Relaxed structures from a DFT study of the reaction Si3H8(g) → SiH(SiH3)2* + H* (dissociative adsorption) at the two atoms of one dimer (bare Ge and bare Ge) on otherwise Cl-covered Ge(001)-2×1

They can include metastable forms and reference structures, such as a clean host or a free molecule. Learned potentials proposed many of the starting structures, and made any amorphous part.

A slab (Cl14Ge112H40Si3), relaxed in r2SCAN+rVV10 with the first 64 atoms held:
169
Lattice="16.001 0 0 0 16.001 0 0 0 30" pbc="T T F"
H 2 0.829 6
H 6 0.829 6
H 10.001 0.829 6
H 14.001 0.829 6
H 2 3.171 6
H 6 3.171 6
H 10.001 3.171 6
H 14.001 3.171 6
H 2 4.829 6
H 6 4.829 6
H 10.001 4.829 6
H 14.001 4.829 6
H 2 7.171 6
H 6 7.171 6
H 10.001 7.171 6
H 14.001 7.171 6
H 2 8.83 6
H 6 8.83 6
H 10.001 8.83 6
H 14.001 8.83 6
H 2 11.172 6
H 6 11.172 6
H 10.001 11.172 6
H 14.001 11.172 6
H 2 12.83 6
H 6 12.83 6
H 10.001 12.83 6
H 14.001 12.83 6
H 2 15.172 6
H 6 15.172 6
H 10.001 15.172 6
H 14.001 15.172 6
Ge 2 2 7
Ge 6 2 7
Ge 10.001 2 7
Ge 14.001 2 7
Ge 2 6 7
Ge 6 6 7
Ge 10.001 6 7
Ge 14.001 6 7
Ge 2 10.001 7
Ge 6 10.001 7
Ge 10.001 10.001 7
Ge 14.001 10.001 7
Ge 2 14.001 7
Ge 6 14.001 7
Ge 10.001 14.001 7
Ge 14.001 14.001 7
Ge 0 2 8.414
Ge 4 2 8.414
Ge 8.001 2 8.414
Ge 12.001 2 8.414
Ge 0 6 8.414
Ge 4 6 8.414
Ge 8.001 6 8.414
Ge 12.001 6 8.414
Ge 0 10.001 8.414
Ge 4 10.001 8.414
Ge 8.001 10.001 8.414
Ge 12.001 10.001 8.414
Ge 0 14.001 8.414
Ge 4 14.001 8.414
Ge 8.001 14.001 8.414
Ge 12.001 14.001 8.414
Ge 4.029 -0.001 9.824
Ge 7.974 0.002 9.821
Ge 12.031 0.001 9.819
Ge 15.976 0 9.819
Ge 4.028 4 9.822
Ge 7.976 4.001 9.824
Ge 12.031 3.998 9.818
Ge 15.968 4.002 9.825
Ge 4.026 8.002 9.823
Ge 7.978 8.003 9.821
Ge 12.029 8.004 9.824
Ge 15.968 8.001 9.821
Ge 4.03 11.998 9.827
Ge 7.977 11.998 9.829
Ge 12.021 11.998 9.827
Ge 15.964 11.998 9.827
Ge 10.003 0.009 11.153
Ge 1.999 3.997 11.157
Ge 10.007 4.001 11.156
Ge 1.997 7.999 11.156
Ge 10 8.016 11.161
Ge 1.997 12 11.157
Ge 9.998 11.991 11.18
Ge 2 15.997 11.159
Ge 6.004 -0.001 11.31
Ge 14.006 0 11.303
Ge 6.001 4.001 11.309
Ge 13.993 4.009 11.313
Ge 6.003 8.005 11.304
Ge 14.002 8.003 11.312
Ge 6.006 11.994 11.319
Ge 13.989 11.986 11.319
Ge 1.998 1.996 12.533
Ge 10.006 2.005 12.536
Ge 1.998 5.998 12.533
Ge 10.043 6.009 12.516
Ge 1.992 10 12.532
Ge 1.999 13.997 12.538
Ge 10.004 14.013 12.523
Ge 10.019 9.993 12.579
Ge 6.004 2.001 12.766
Ge 13.997 1.999 12.756
Ge 5.997 6.01 12.759
Ge 13.954 6.007 12.771
Ge 6.009 9.988 12.784
Ge 13.947 9.991 12.788
Ge 6.006 13.999 12.768
Ge 14.001 14.001 12.755
Ge 0.064 5.992 14.049
Ge 8.112 5.999 14.029
Ge 0.083 1.996 14.072
Ge 3.91 1.994 14.074
Ge 8.093 2.002 14.08
Ge 11.918 2.008 14.081
Ge 3.908 5.999 14.086
Ge 11.889 6.158 14.126
Ge 0.065 10.008 14.058
Ge 3.904 9.996 14.078
Ge 8.092 9.983 14.137
Ge 0.085 13.997 14.08
Ge 3.914 14 14.078
Ge 8.102 14 14.073
Ge 11.914 13.999 14.061
Ge 11.888 9.832 14.168
Ge 9.013 7.959 15.201
Ge 8.751 0.001 15.331
Ge 11.273 -0.001 15.33
Ge 0.724 4.003 15.319
Ge 3.243 3.992 15.322
Ge 8.792 4.016 15.285
Ge 11.311 4.062 15.272
Ge 0.693 7.997 15.296
Ge 3.209 8.001 15.319
Ge 0.737 11.992 15.332
Ge 3.258 11.998 15.327
Ge 8.801 12.016 15.332
Ge 11.335 11.96 15.283
Ge 0.736 15.999 15.331
Ge 3.257 15.998 15.333
Ge 11.515 7.97 15.851
H 8.103 7.556 16.718
Cl 15.999 4.003 17.346
Cl 8.06 4.135 17.327
Cl 11.976 4.068 17.331
Cl 15.925 7.994 17.312
H 6.673 9.365 17.322
Cl 4.018 11.978 17.347
Cl 12.147 12.128 17.286
Cl 0.002 0 17.355
Cl 8.008 0.047 17.352
Cl 12 0.019 17.356
Cl 3.961 3.967 17.358
Cl 3.839 8.008 17.395
Cl 0.035 11.988 17.367
Cl 8.035 12.177 17.36
Cl 3.994 15.993 17.356
H 10.329 10.076 17.863
Si 7.616 8.413 17.953
H 5.748 5.872 18.614
Si 9.54 9.36 18.887
Si 6.635 6.797 19.344
H 10.334 8.242 19.453
H 7.74 6.077 20.019
H 9.106 10.278 19.967
H 5.872 7.592 20.34

A slab (Cl14Ge112H40Si3), relaxed in r2SCAN+rVV10 with the first 64 atoms held:
169
Lattice="16.001 0 0 0 16.001 0 0 0 30" pbc="T T F"
H 2 0.829 6
H 6 0.829 6
H 10.001 0.829 6
H 14.001 0.829 6
H 2 3.171 6
H 6 3.171 6
H 10.001 3.171 6
H 14.001 3.171 6
H 2 4.829 6
H 6 4.829 6
H 10.001 4.829 6
H 14.001 4.829 6
H 2 7.171 6
H 6 7.171 6
H 10.001 7.171 6
H 14.001 7.171 6
H 2 8.83 6
H 6 8.83 6
H 10.001 8.83 6
H 14.001 8.83 6
H 2 11.172 6
H 6 11.172 6
H 10.001 11.172 6
H 14.001 11.172 6
H 2 12.83 6
H 6 12.83 6
H 10.001 12.83 6
H 14.001 12.83 6
H 2 15.172 6
H 6 15.172 6
H 10.001 15.172 6
H 14.001 15.172 6
Ge 2 2 7
Ge 6 2 7
Ge 10.001 2 7
Ge 14.001 2 7
Ge 2 6 7
Ge 6 6 7
Ge 10.001 6 7
Ge 14.001 6 7
Ge 2 10.001 7
Ge 6 10.001 7
Ge 10.001 10.001 7
Ge 14.001 10.001 7
Ge 2 14.001 7
Ge 6 14.001 7
Ge 10.001 14.001 7
Ge 14.001 14.001 7
Ge 0 2 8.414
Ge 4 2 8.414
Ge 8.001 2 8.414
Ge 12.001 2 8.414
Ge 0 6 8.414
Ge 4 6 8.414
Ge 8.001 6 8.414
Ge 12.001 6 8.414
Ge 0 10.001 8.414
Ge 4 10.001 8.414
Ge 8.001 10.001 8.414
Ge 12.001 10.001 8.414
Ge 0 14.001 8.414
Ge 4 14.001 8.414
Ge 8.001 14.001 8.414
Ge 12.001 14.001 8.414
Ge 4.028 0.001 9.823
Ge 7.974 -0.001 9.821
Ge 12.032 0.001 9.819
Ge 15.975 -0.001 9.82
Ge 4.029 4.001 9.824
Ge 7.978 4.002 9.824
Ge 12.026 4.001 9.825
Ge 15.966 4.001 9.824
Ge 4.027 8 9.822
Ge 7.979 8 9.821
Ge 12.029 8.001 9.825
Ge 15.966 8.001 9.822
Ge 4.028 11.999 9.824
Ge 7.977 12 9.825
Ge 12.026 11.999 9.824
Ge 15.966 11.999 9.826
Ge 2 0 11.159
Ge 10.004 0.001 11.152
Ge 1.996 3.996 11.155
Ge 10.001 4.01 11.169
Ge 1.996 8 11.154
Ge 9.999 8.002 11.164
Ge 1.997 12.001 11.157
Ge 10.002 11.995 11.169
Ge 6.002 0.003 11.308
Ge 6.006 4.002 11.311
Ge 13.994 4.011 11.317
Ge 6.004 8 11.302
Ge 14.001 8 11.316
Ge 6.005 11.998 11.311
Ge 13.993 11.987 11.319
Ge 14.004 15.998 11.306
Ge 1.998 2 12.537
Ge 9.999 1.998 12.526
Ge 1.992 5.997 12.526
Ge 1.993 10 12.531
Ge 1.999 14 12.535
Ge 10.013 14.006 12.529
Ge 10.033 6.013 12.554
Ge 10.021 9.994 12.552
Ge 6.006 2.003 12.768
Ge 14.001 1.998 12.754
Ge 6.01 6.008 12.766
Ge 13.96 6.007 12.784
Ge 6.004 9.991 12.767
Ge 13.953 9.991 12.785
Ge 5.999 14.002 12.76
Ge 13.994 13.998 12.761
Ge 0.084 2 14.079
Ge 3.913 1.998 14.076
Ge 8.098 2.007 14.082
Ge 11.911 2 14.059
Ge 0.074 5.996 14.063
Ge 3.909 5.995 14.062
Ge 8.103 6.006 14.091
Ge 11.897 6.156 14.148
Ge 11.883 9.843 14.144
Ge 0.069 9.999 14.061
Ge 3.908 10.001 14.074
Ge 8.093 9.991 14.094
Ge 0.083 14.001 14.073
Ge 3.911 14.002 14.077
Ge 8.095 14.01 14.056
Ge 11.914 13.987 14.089
Ge 9.014 8 15.207
Ge 3.257 0 15.333
Ge 8.748 0.001 15.327
Ge 11.269 0.001 15.329
Ge 0.739 4.005 15.328
Ge 3.259 4 15.324
Ge 8.797 4.006 15.323
Ge 11.331 4.04 15.275
Ge 0.724 7.998 15.314
Ge 3.246 7.993 15.306
Ge 11.29 11.939 15.294
Ge 0.726 11.995 15.321
Ge 3.246 12.001 15.324
Ge 8.766 12.017 15.297
Ge 0.736 15.999 15.331
Ge 11.52 8 15.836
H 8.065 7.956 16.784
Cl 8.005 0.023 17.349
Cl 12.151 3.882 17.276
Cl 3.999 4.006 17.349
Cl 7.998 4.067 17.341
Cl 4.02 7.956 17.331
Cl 15.97 7.999 17.335
Cl 15.997 11.996 17.348
Cl 7.947 12.131 17.305
Cl 3.995 0 17.356
Cl 0.036 4.007 17.364
Cl 11.942 11.943 17.36
Cl 3.961 12.005 17.36
Cl 0.001 15.998 17.354
Cl 11.994 15.99 17.357
H 9.482 9.624 17.765
H 10.479 5.93 18.098
Si 8.613 8.494 18.174
H 5.888 10.144 18.631
Si 9.85 6.757 19.146
Si 6.729 9.193 19.383
H 5.972 7.992 19.803
H 8.95 5.946 19.998
H 10.886 7.418 19.979
H 7.329 9.848 20.576

A slab (Cl14Ge112H40Si3), relaxed in r2SCAN+rVV10 with the first 64 atoms held:
169
Lattice="16.001 0 0 0 16.001 0 0 0 30" pbc="T T F"
H 2 0.829 6
H 6 0.829 6
H 10.001 0.829 6
H 14.001 0.829 6
H 2 3.171 6
H 6 3.171 6
H 10.001 3.171 6
H 14.001 3.171 6
H 2 4.829 6
H 6 4.829 6
H 10.001 4.829 6
H 14.001 4.829 6
H 2 7.171 6
H 6 7.171 6
H 10.001 7.171 6
H 14.001 7.171 6
H 2 8.83 6
H 6 8.83 6
H 10.001 8.83 6
H 14.001 8.83 6
H 2 11.172 6
H 6 11.172 6
H 10.001 11.172 6
H 14.001 11.172 6
H 2 12.83 6
H 6 12.83 6
H 10.001 12.83 6
H 14.001 12.83 6
H 2 15.172 6
H 6 15.172 6
H 10.001 15.172 6
H 14.001 15.172 6
Ge 2 2 7
Ge 6 2 7
Ge 10.001 2 7
Ge 14.001 2 7
Ge 2 6 7
Ge 6 6 7
Ge 10.001 6 7
Ge 14.001 6 7
Ge 2 10.001 7
Ge 6 10.001 7
Ge 10.001 10.001 7
Ge 14.001 10.001 7
Ge 2 14.001 7
Ge 6 14.001 7
Ge 10.001 14.001 7
Ge 14.001 14.001 7
Ge 0 2 8.414
Ge 4 2 8.414
Ge 8.001 2 8.414
Ge 12.001 2 8.414
Ge 0 6 8.414
Ge 4 6 8.414
Ge 8.001 6 8.414
Ge 12.001 6 8.414
Ge 0 10.001 8.414
Ge 4 10.001 8.414
Ge 8.001 10.001 8.414
Ge 12.001 10.001 8.414
Ge 0 14.001 8.414
Ge 4 14.001 8.414
Ge 8.001 14.001 8.414
Ge 12.001 14.001 8.414
Ge 4.027 0 9.821
Ge 7.978 0 9.823
Ge 12.035 -0.001 9.818
Ge 15.974 0.001 9.822
Ge 4.027 4.002 9.824
Ge 7.978 4.001 9.826
Ge 12.027 4.002 9.825
Ge 15.964 4.002 9.827
Ge 4.023 8 9.82
Ge 7.976 8 9.818
Ge 12.03 7.999 9.824
Ge 15.965 8 9.822
Ge 4.027 12 9.822
Ge 7.978 12 9.824
Ge 12.03 12 9.823
Ge 15.966 12 9.825
Ge 2.001 0.002 11.159
Ge 1.997 4.001 11.157
Ge 10.003 4.003 11.17
Ge 1.994 8.001 11.153
Ge 9.998 7.993 11.156
Ge 1.997 12.002 11.156
Ge 10.005 11.995 11.164
Ge 10.011 15.997 11.154
Ge 6 0 11.303
Ge 14.003 0.002 11.31
Ge 6.004 4.003 11.309
Ge 13.992 4.015 11.325
Ge 6 7.999 11.296
Ge 14.001 7.999 11.317
Ge 6.003 12.001 11.305
Ge 13.995 11.989 11.32
Ge 2.002 2.002 12.536
Ge 10.018 1.992 12.529
Ge 1.991 6.003 12.53
Ge 1.993 10.001 12.529
Ge 10.035 9.987 12.535
Ge 2 14.002 12.533
Ge 10.014 14 12.531
Ge 10.024 6.006 12.552
Ge 6.001 1.999 12.759
Ge 13.996 2.003 12.765
Ge 6.002 6.01 12.762
Ge 13.954 6.012 12.794
Ge 5.998 9.992 12.752
Ge 13.961 9.992 12.785
Ge 6.001 14.001 12.759
Ge 13.997 14.001 12.762
Ge 0.087 2.002 14.076
Ge 3.915 2.002 14.079
Ge 8.097 1.99 14.052
Ge 11.916 2.014 14.094
Ge 0.074 6.004 14.069
Ge 3.908 6.002 14.067
Ge 8.088 6.004 14.088
Ge 11.891 9.84 14.138
Ge 0.076 9.999 14.065
Ge 3.909 10.004 14.066
Ge 8.094 9.995 14.054
Ge 0.087 14.002 14.074
Ge 3.913 14.004 14.075
Ge 8.094 14.003 14.062
Ge 11.917 13.992 14.088
Ge 11.881 6.166 14.153
Ge 9.012 8.009 15.174
Ge 0.738 0.001 15.329
Ge 3.259 0.002 15.332
Ge 11.265 0.001 15.337
Ge 0.736 4.007 15.325
Ge 3.257 4.005 15.327
Ge 8.764 3.98 15.296
Ge 11.288 4.065 15.295
Ge 0.736 8.002 15.326
Ge 3.262 8.004 15.318
Ge 11.301 11.938 15.281
Ge 0.734 11.996 15.322
Ge 3.255 12.002 15.322
Ge 8.778 11.995 15.279
Ge 8.743 15.998 15.325
Ge 11.502 8.016 15.845
H 8.076 8.187 16.728
Cl 7.95 3.857 17.303
Cl 4.068 8.014 17.33
Cl 15.979 8.005 17.347
Cl 11.958 11.949 17.346
Cl 0.003 11.996 17.348
Cl 3.994 11.995 17.349
Cl 7.978 11.968 17.3
Cl 7.99 15.97 17.343
Cl 3.995 0.002 17.356
Cl 0.003 4.007 17.351
Cl 3.994 4.025 17.354
Cl 11.935 4.058 17.363
Cl -0.001 15.999 17.352
Cl 11.982 15.997 17.368
H 9.388 6.473 17.818
Si 8.334 7.469 18.11
H 7.021 6.819 18.323
H 9.943 10.022 18.885
H 5.973 10.237 19.113
Si 8.924 9.194 19.574
Si 6.964 10.309 20.212
H 7.256 11.722 20.55
H 9.558 8.491 20.722
H 6.425 9.605 21.403
